We ran r²SCAN+rVV10 on tetragonal (P42/nmc) HfO2 (clamped to the polar phase's (101) plane at +2% biaxial strain, in its own lowest orientation) (remark: this method missed its lab check; the tetragonal cell is distorted, and is tetragonal only on average) and found that its mean static relative permittivity at constant strain is 35.1, its out-of-plane static dielectric constant (constant strain, fourfold axis ~45° from the surface normal) is 29.8, its lowest principal static dielectric constant at constant strain is 17.9, its second-largest principal static permittivity at constant strain is 40.4 and its highest principal component of the static clamped-strain permittivity is 46.9.
When the aqueous Si(OH)$_2$F-F + OH⁻ reaction (Si-F bond broken) (3 further explicit waters, etchant at 1 mol/L, an alternative to the lowest path found, associative path) is calculated with LC-ωPBE-D3(BJ)/SMD//B3LYP-D4 (remark: this method missed its lab check), the Gibbs free energy barrier at 25 °C (largest rise from the reactants or any preceding minimum) is 55.7 kJ mol⁻¹.
We ran optB88-vdW//rev-vdW-DF2 on AlH2Cp adsorbed on Al-terminated Al3Ta(110) (remark: the same calculation in rev-vdW-DF2 missed its lab check) and found that its formation energy (against AlH2Cp(g)) is -2.44 eV and its formation energy referenced to solid Al and gas-phase CH$_4$ and H$_2$ is 3.96 eV.
We ran rev-vdW-DF2 on In in place of one Si atom in the top plane of the Si-terminated TaSi2(10-12) surface and found that its perpendicular height of indium measured from the outermost atoms of the clean surface is 0.58 Å, its off-centre displacement of the indium atom is 0.59 Å, its In–Si NN distance is 2.88 Å, its In–Ta NN distance is 2.92 Å, its Bader charge on In is 0.01 e and its maximum host-atom displacement is 0.07 Å.